DFT results

hcp Hf (21-31) twin boundary; PBEsol + Landauer transport (remark: the same calculation in r2SCAN missed its lab check; may depend on the cell's size); resistance–area product (RA) 2.85 fΩ m²; 1 − T̄ (T̄ = mean electron transmission probability) 60.0 %; areal Landauer conductance 0.2106 ×10¹⁵ S/m²
Σ9 (221) twin boundary in B20 CoSi; LDA + Landauer transport (remark: the same calculation in r2SCAN missed its lab check on pure metals' clean boundaries; sensitive to the cell, as the crystal has few channels; its magnetic state is unsure); resistance–area product (RA) 25.8 fΩ m²; 1 − T̄ (T̄ = mean electron transmission probability) 67.2 %; areal Landauer conductance 0.02609 ×10¹⁵ S/m²
Σ57 (445)[1-10] symmetric tilt grain boundary in bcc W; PBEsol + Landauer transport (remark: the same calculation in r2SCAN missed its lab check); resistance–area product (RA) 1.23 fΩ m²; 1 − T̄ (T̄ = mean electron transmission probability) 53.3 %; areal Landauer conductance 0.4330 ×10¹⁵ S/m²
the asymmetric 48.9° grain boundary (1 -4 0)/(-10 -2 7) (Σ51) in fluorite PtAl2; LAK + Landauer transport (remark: the same calculation in r2SCAN missed its lab check on pure metals' clean boundaries); resistance–area product (RA) 1.02 fΩ m²; 1 − T̄ for electrons incident from the (1 -4 0) grain (T̄ = mean transmission probability) 48.9 %; 1 − T̄ for electrons incident from the (-10 -2 7) grain (T̄ = mean transmission probability) 47.8 %; areal Landauer conductance 0.4741 ×10¹⁵ S/m²
twin boundary in MoP (WC-type, twin plane (32-54)); LAK + Landauer transport (remark: the same calculation in r2SCAN missed its lab check on pure metals' clean boundaries); resistance–area product (RA) 2.11 fΩ m²; 1 − T̄ (T̄ = mean electron transmission probability) 58.3 %; areal Landauer conductance 0.2771 ×10¹⁵ S/m²
the fcc Cu(111) / 12 B atoms per nm² / fcc Cu(111) junction, listed from the bottom up, close-packed rows parallel, the two leads aligned; LAK + Landauer transport (remark: the same calculation in r2SCAN missed its lab check on sharp joins of pure metals; an idealized interface; a lower structure may exist); resistance–area product (RA) 0.488 fΩ m²; 1 − T̄ (T̄ = mean electron transmission probability) 35.3 %; areal Landauer conductance 0.7229 ×10¹⁵ S/m²